Simulation summary

## TiSi3C4 in P3m1, uniaxial strain ε = +2.4% along [0001]
r2SCAN meta-GGA results
remark: without LO-TO splitting
highest-frequency Γ mode without LO–TO splitting: 839 1/cm

## GaSc5N6 in P2/m
r2SCAN meta-GGA results
remark: without LO-TO splitting
highest-frequency Γ mode without LO–TO splitting: 677 1/cm